DFT results

| Compound | Case | Method | Remark | Nb share of the CB edge [%] | CBM spin splitting (minority − majority) [eV] |
|---|---|---|---|---|---|
| R3m-structured InGaZnO4 with 7.7×10²⁰ Nb atoms per cubic centimeter in place of 6.25% of its In atoms | Ga and Zn on distinct layers, neutral supercell dopants, host r2SCAN lattice constants, 3m site symmetry, SOC neglected | TASK on r2SCAN geometries | not checked against measurements; another form is close in energy, and other methods may prefer it; dopant states pin the Fermi level, so the carrier count is an estimate | 17 | -0.075 |